Simulation summary

Q: What does HSE06 on r2SCAN geometries give for an O vacancy (charge +1; the missing O was bonded to 3 Ga; nearest metals Ga at 1.9 Å, Ga at 1.9 Å, Ga at 2.2 Å, Ga at 2.9 Å and Zn at 3.4 Å) in amorphous InGaZnO₄ generated with a cooling rate of 3 K/ps (remark: not checked against measurements; a learned potential made the glass; this form is never the stable one in HSE06)?
A: The square root of the second central moment of the full EPR spectrum due to In, Ga and H hyperfine interactions is 58.2 mT, the RMS field spread σB of the whole In, Ga and H EPR hyperfine pattern about its center of gravity (largest single-nucleus contribution excluded) is 12.0 mT and the participation ratio P of the spin distribution (~170-atom cell, whole cell = 1) is 0.042.